Compound, Case, Theory, Remark, Result
amorphous Al2O3 with 7.2 OH per nm², "Cl atom (bonded to Zr; one of 3 alike) of intact adsorbed ZrCl4, coverage 0.90 per nm²", r2SCAN ΔSCF on r2SCAN+rVV10 geometries, "its lab check passed, but had no case like this; one small patch, and a learned potential made the glass; the surface is metastable, as it has a lower form; a bond of the surface opens", "core-level Cl 2p3/2 binding energy (from the vacuum level of the adsorbate-free surface, calibrated to one measured line) 203.05 eV"
"an As dangling bond (backed by one As, one Ga and one In) near the interface of Al2O3 on As-terminated In0.5Ga0.5As(001)", "1.4 Å into the In0.5Ga0.5As from interface 2, the lower As-terminated (001) face of In0.5Ga0.5As against Al2O3, total charge 0, reaction: among the atoms of As• + HF, a step that breaks As-H and forms As-H", HSE06 hybrid DFT, "one path at one site in one model; a more direct path may be much lower; the dangling bond's spin starts on another atom; more than one step, with one saddle converged; not checked against measurements", energy of the transition state relative to the neutral dangling bond alone and HF in the gas 0.85 eV
a-InGaZnO (In:Ga:Zn = 5:1:3), "In atom (bonded to 6 O; 2.89 Å from the defect) at interstitial H (charge -1; as a hydroxyl; nearest metals Zn at 2.5 Å, Zn at 2.6 Å, Zn at 2.6 Å, In at 2.9 Å and In at 2.9 Å)", r2SCAN meta-GGA, "not checked against measurements; a learned potential made the glass; metals trap two of the electrons, and in HSE06 such forms are almost never as stable as charge +1; includes a lasting rearrangement of the glass; without the cell's charged background, about 0.2 eV higher per unit of positive charge; with the core hole its sign may differ", initial-state In 1s binding-energy shift (relative to its element's mean in the defect-free film) -0.18 eV; initial-state In 1s binding-energy shift (relative to the same atom without the defect) 0.17 eV
GaF3 (01-12) with one GaF3 unit added, "reaction Ga(hfac)2* + F* → GaF(hfac)2(g) at the added Ga atom (originally bonded to 6 F), 2.01 nm² cell", r2SCAN+rVV10, not checked against measurements, desorption energy of the etch product 3.23 eV
a free-standing (101) film of 6 cation layers cut from tetragonal (P42/nmc) Hf0.5Zr0.5O2, "indexed on a 3.6 × 3.6 × 5.2 Å cell, Hf and Zr in alternate planes, bare, doped with 2 Y for Hf and 1 O vacancy per 45 Å² cell, dopants in the second cation layer", one-shot HSE06 on r2SCAN+rVV10 orbitals and geometries, the same calculation in r2SCAN+rVV10 missed its lab check; the doped film is only metastable with the dopants in the middle, segregation energy from the film's middle (negative if favorable) -0.515 eV per Y
"cation-anion co-doped m-Hf0.5Zr0.5O2 (P21/c), La on 3.12% of cation sites, F on 1.56% of anion sites", "stress-free, one quasi-random Zr16Hf15LaO63F cell", r2SCAN meta-GGA, not checked against measurements, shortest edge of the pseudocubic cell 5.159 Å; middle edge of the pseudocubic cell 5.220 Å; longest edge of the pseudocubic cell 5.330 Å
the gas-phase reaction ZnHEt → ZnH + Et, -, PBE0-D3(BJ), the same calculation in ωB97M-V missed its lab check, bond dissociation enthalpy at 298 K 267.5 kJ/mol; reaction entropy at 298 K and 1 bar 162 J/(mol K)
interstitial O in amorphous InGaZnO4 (cooling rate of 3 × 10¹² K/s), "at a site where it rests at charge 0 as a peroxide ion, with O bonded to Ga at 1.92 Å, In at 2.22 Å, and O bonded to Ga at 1.94 Å, In at 2.14 Å, Fermi level at the conduction band minimum, against ½O2", HSE06 hybrid DFT, "a learned potential made the glass; not checked against measurements, and a related check on crystals missed; a single hole may be bound too weakly; one site in one model", formation energy (charge -1) 0.54 eV
the gas-phase dissociative electron attachment e⁻ + (CH2SiH2)3 → C3H11Si3⁻ (SMILES [CH]1[SiH2]C[SiH2]C[SiH2]1) + H, "parent molecule: 1,3,5-trisilacyclohexane", CCSD(T)//ωB97X-D3(BJ), not checked against measurements, thermochemical threshold energy at 0 K 2.29 eV
Si-H bond cleavage in Si(SiH3)3-H (Si cluster model) by aqueous NH3, "3 further explicit waters, etchant at 1 mol/L, direct path with no adduct", ωB97M-V/C-PCM//B3LYP-D4, this method missed its lab check, "Gibbs energy of the reactant complex relative to the separated reactants (25 °C) 36.6 kJ/mol; Gibbs energy of the first transition state relative to the separated reactants (Si-N forms and Si-H breaks, 25 °C) 172.4 kJ/mol; Gibbs energy of the intermediate relative to the separated reactants (with the bond broken and a new group on the center, 25 °C) 169.0 kJ/mol; Gibbs energy of the product complex relative to the separated reactants (25 °C) 27.6 kJ/mol"
product complex of the gas-phase reaction Si(OCH3)3(CH2CH2CH3) + Si(NH2)4 → Si(NH2)3(NHSi(OCH3)2(CH2CH2CH3)) + CH3OH, singlet; second reactant: a molecular model of an amino group; surface modeled: silicon nitride, PBE0-D3(BJ)//ωB97X-D3(BJ), not checked against measurements, enthalpy at 298 K relative to the separated reactants -10.3 kJ/mol
gaseous InOCl⁺, "doublet, cation of: chlorooxoindium", ωB97X-D3(BJ), -, harmonic wavenumber (mode 1 of 4 in ascending order) 121 cm-1; harmonic wavenumber (mode 2 of 4 in ascending order) 124 cm-1; harmonic wavenumber (mode 3 of 4 in ascending order) 450 cm-1; harmonic wavenumber (mode 4 of 4 in ascending order) 685 cm-1